Calculated properties

Within PBEsol + SOC, tetragonal Pt8Ti (space group I4/mmm, tetragonal) is found to have a maximum phonon energy of 30 meV.

Within HSE06 + SOC, holes in the valence band of tetragonal WZn3N4 (space group I-42m, tetragonal) is found to have a thermopower S with 1e+18 carriers/cm³ at 300 K of 681 uV/K, a thermopower S with 1e+19 carriers/cm³ at 300 K of 483 uV/K, a thermopower S with 1e+20 carriers/cm³ at 300 K of 287 uV/K and a thermopower S with 1e+21 carriers/cm³ at 300 K of 109 uV/K.

Within r²SCAN + SOC, electrons in the conduction band of rhombohedral ScSb3Te6 (space group R-3m, rhombohedral) (remark: The undoped crystal's own electrons and holes change the coefficient by 10 μV/K or more up to 10¹⁸ per cm³ at 600 K and up to 10¹⁹ at 900 K, and the second set's often at heavier doping and lower temperature too. Those values hang on the gap, and on giving electrons and holes the same relaxation time. r2SCAN usually makes a gap too narrow. HSE06 gives these bands a gap of 0.87 eV) is found to have a thermopower S with 1e+18 carriers/cm³ at 300 K of -524 uV/K, a thermopower S with 1e+19 carriers/cm³ at 300 K of -327 uV/K, a thermopower S with 1e+20 carriers/cm³ at 300 K of -142 uV/K and a thermopower S with 1e+21 carriers/cm³ at 300 K of -44 uV/K.

monoclinic KSH (space group P2_1/m, monoclinic) was studied in r2SCAN meta-GGA, where its average K vibrational frequency ω_av equals 105 cm⁻¹, its average H vibrational frequency ω_av equals 1102 cm⁻¹ and its average S vibrational frequency ω_av equals 143 cm⁻¹.

Within r²SCAN + SOC, holes in the valence band of rhombohedral TbKS2 (space group R-3m, rhombohedral) is found to have a thermopower S with 1e+18 carriers/cm³ at 300 K of 499 uV/K, a thermopower S with 1e+19 carriers/cm³ at 300 K of 307 uV/K, a thermopower S with 1e+20 carriers/cm³ at 300 K of 154 uV/K and a thermopower S with 1e+21 carriers/cm³ at 300 K of 49 uV/K.

Within r2SCAN meta-GGA, monoclinic MgB2F8 (space group C2/m, monoclinic) is found to have an average electronic dielectric constant of 1.80, an average static dielectric constant of 3.5, a mean polar optical phonon energy of 85 meV and an average phonon energy of 58 meV.

Na2Mn3Cl8 (space group R-3m) was studied in r²SCAN+U and HSE06, where its high-frequency dielectric constant ε_∞ equals 2.76, its vibrational part of the static dielectric constant equals 3.51, its refractive index equals 1.66, its birefringence equals 0.077, its reflectivity below the band gap equals 0.062 and its electronic polarizability α_e equals 27.8 Å³ per formula unit.

orthorhombic IrRu7O16 (space group Immm, orthorhombic) was studied in r2SCAN meta-GGA (remark: without LO-TO splitting), where its top zone-centre optical mode equals 710 cm⁻¹.

Ca2P2O7·2H2O (space group P-1) was studied in r2SCAN meta-GGA, where its maximum phonon frequency equals 3495 cm⁻¹, its ⟨ω_ph⟩ equals 758 cm⁻¹, its Debye temperature θ_D from the average phonon frequency equals 1454 K, its maximum phonon gap width Δω_max equals 1595 cm⁻¹, its vibrational energy at 0 K equals 140.9 meV atom⁻¹ and its mass-specific isochoric heat capacity at 298 K equals 0.850 kJ/(kg K).

Within HSE06 + SOC, electrons in the conduction band of orthorhombic Ti2HfN4 (space group Cmcm, orthorhombic) is found to have a thermopower S with 1e+18 carriers/cm³ at 900 K of -12 uV/K, a thermopower S with 1e+19 carriers/cm³ at 900 K of -15 uV/K, a thermopower S with 1e+20 carriers/cm³ at 900 K of -43 uV/K and a thermopower S with 1e+21 carriers/cm³ at 900 K of -51 uV/K.

Within PBEsol+U, orthorhombic FeBaF4 (space group Cmc2_1, orthorhombic) is found to have a largest longitudinal component of the piezoelectric stress tensor in any direction of 0.43 C m⁻², a maximum longitudinal piezoelectric strain coefficient of 10.2 pC/N, a maximum piezoelectric strain constant in shear of 25.8 pC/N, a hydrostatic charge coefficient d_h (absolute value) of 5.6 pC/N, a max. longitudinal piezo voltage constant g of 103 mV m/N and a square of the maximum thickness-mode electromechanical coupling factor of 2.9 %.

Within r²SCAN + SOC, holes in the valence band of rhombohedral AlBiO3 (space group R3m, rhombohedral) is found to have a peak τ-scaled power factor σS²/τ at 300 K of 6.5 ×10¹⁰ W/(m K² s), a peak τ-scaled power factor σS²/τ at 600 K of 36 ×10¹⁰ W/(m K² s) and a peak τ-scaled power factor σS²/τ at 900 K of 72 ×10¹⁰ W/(m K² s).

Within HSE06 + SOC, holes in TaVO5 (space group Pnma) is found to have a thermopower S with 1e+18 carriers/cm³ at 900 K of 778 uV/K, a thermopower S with 1e+19 carriers/cm³ at 900 K of 580 uV/K, a thermopower S with 1e+20 carriers/cm³ at 900 K of 382 uV/K and a thermopower S with 1e+21 carriers/cm³ at 900 K of 184 uV/K.

tetragonal Cd2Au4Sr (space group I4/mmm, tetragonal) was studied in r2SCAN meta-GGA, where its maximum phonon energy equals 23 meV.

Within r2SCAN meta-GGA, monoclinic Mg2Na3P5O16 (space group P2/c, monoclinic) is found to have a mean Na on-site force constant of 47 N/m, a mean Mg on-site force constant of 158 N/m, a mean P on-site force constant of 1051 N/m and a mean O on-site force constant of 382 N/m.

Within r²SCAN + SOC, electrons in the conduction band of tetragonal MoCu2Te4 (space group I-42m, tetragonal) (remark: The undoped crystal's own electrons and holes change the coefficient by 10 μV/K or more up to 10¹⁹ per cm³ at 600 K and up to 10²⁰ at 900 K, and the second set's often at heavier doping and lower temperature too. Those values, of which some even have their sign reversed, hang on the gap, and on giving electrons and holes the same relaxation time. r2SCAN usually makes a gap too narrow. HSE06 gives these bands a gap of 0.71 eV) is found to have a thermopower S with 1e+18 carriers/cm³ at 300 K of -591 uV/K, a thermopower S with 1e+19 carriers/cm³ at 300 K of -395 uV/K, a thermopower S with 1e+20 carriers/cm³ at 300 K of -212 uV/K and a thermopower S with 1e+21 carriers/cm³ at 300 K of -81 uV/K.

rhombohedral RuLaBa2O6 (space group R-3, rhombohedral) was studied in r2SCAN meta-GGA (remark: without LO-TO splitting), where its top zone-centre optical mode equals 738 cm⁻¹.

wurtzite Ge0.5Si0.5 was studied in HSE06 + SOC, where its Seebeck coefficient along a at zero doping and T = 600 K equals -289 uV/K, its Seebeck coefficient along a at zero doping and T = 900 K equals -246 uV/K, its S_c (undoped, 600 K) equals -163 uV/K and its S_c (undoped, 900 K) equals -117 uV/K.

Within r2SCAN meta-GGA, RuAsP (space group Pmn21) is found to have an rms displacement u_rms of P along [100] at T = 298 K of 0.063 Å, an RMS atomic displacement (P, b axis, 298 K) of 0.056 Å and an rms thermal displacement of P atoms parallel to c at 298 K of 0.058 Å.

YScAu4 (space group P4/mmm) was studied in r2SCAN meta-GGA, where its plasma frequency equals 4.4 eV, its ⟨v_F²⟩^(1/2) equals 0.66 ×10⁶ m/s, its Fermi-level density of states g(E_F) summed over spin equals 0.34 per eV per atom, its electron–phonon mass-enhancement parameter λ equals 0.19, its electron-phonon coupling parameter for transport equals 0.20 and its phonon energy ħω where cumulative λ_tr(ω) reaches λ_tr/2 equals 9.5 meV.

Within r²SCAN+rVV10, YPSe3S (space group P-1) is found to have a F_vib(50 K) of 36 meV atom⁻¹, a F_vib(100 K) of 32 meV atom⁻¹, a F_vib(200 K) of 12 meV atom⁻¹, a F_vib(298 K) of -18 meV atom⁻¹, a F_vib(600 K) of -151 meV atom⁻¹ and a F_vib(1000 K) of -387 meV atom⁻¹.

hexagonal Rh6CaAs4 (space group P-6m2, hexagonal) was studied in r2SCAN meta-GGA, where its electron–phonon mass-enhancement parameter λ equals 0.52, its percentage of the electron-phonon coupling constant λ from the three lowest branches equals 19 %, its T_c equals 1.4 K, its anisotropic T_c equals 1.5 K, its critical temperature T_c estimated with McMillan's equation equals 1.6 K and its superconducting transition temperature from the Allen–Dynes formula equals 1.6 K.

Holes in LaSbF8 (space group P21/m) was studied in r²SCAN + SOC (remark: The holes are so heavy that they may hop rather than move in bands, which the calculation assumes), where its thermopower S with 1e+18 carriers/cm³ at 900 K equals 862 uV/K, its thermopower S with 1e+19 carriers/cm³ at 900 K equals 663 uV/K, its thermopower S with 1e+20 carriers/cm³ at 900 K equals 465 uV/K and its thermopower S with 1e+21 carriers/cm³ at 900 K equals 266 uV/K.

cubic U3CaK4O12 (space group Im-3m, cubic) was studied in r²SCAN + SOC, where its 900 K conductivity-to-relaxation-time ratio (undoped) equals 0.00024 ×10¹⁸ per Ω m s.